Calculated properties

Compound & Space group & Functional & Heat of formation [eV atom⁻¹] \\
\hline
ZrNbSi2 & P-6m2 & DFT-r2SCAN & -0.58 \\
AlGeBi & Pm & r2SCAN+rVV10 & 0.07 \\
Mn2NF & Cmmm & DFT-r2SCAN & -1.34 \\
BiB2Se6 & P4_2/mnm & r2SCAN+rVV10 & -0.02 \\
magnesium manganese oxide (MgMn6O12) & Cc & r2SCAN+U & -2.01 \\
intermetallic Hf3Ni4Bi4 & I-42m & DFT-r2SCAN & -0.37 \\
intermetallic Y2FeNi9 & Immm & DFT-r2SCAN & -0.28 \\
BaPt3Zn2P2 & P-3m1 & DFT-r2SCAN & -0.67 \\